Calculated properties

formula & space group & functional & remark & result \\
\hline
Si: the Si(001) surface with 3 Al and 1 O added, structure e4788a & - & DFT-r2SCAN & - & energy from the start -0.46 eV \\
orthorhombic Ga2PdTb & Cmcm & DFT-r2SCAN & 4f levels left out & theoretical band gap 0.0 eV \\
tetragonal AsO5Ta & P4/n & DFT-r2SCAN & - & density 6.43 g/cm³; energy above competing phases 14 meV/atom; cohesive energy 5.79 eV/atom \\
orthorhombic BiLi2Rb & Pmmn & a fit to the RPA's screening (on r2SCAN's bands) & - & inverse range of the screening 1.05 Å⁻¹ \\